rev-vdW-DF2//r2SCAN+rVV10 predicts that the reaction Zr(CH3)* + F* + CH4(g) → Zr(CH3)2* + HF(g) at a top Zr atom (originally bonded to 6 F) on β-ZrF4(-111) surface (1.80 nm² surface cell) (remark: not checked against measurements) has a ligand-uptake reaction energy of 2.83 eV.